When Mg3In2Bi (space group P4/mmm) is calculated with r²SCAN, the width of the hyperbolic region is 0.00 eV and the average imaginary part of the interband relative permittivity (800–2500 nm) is 37.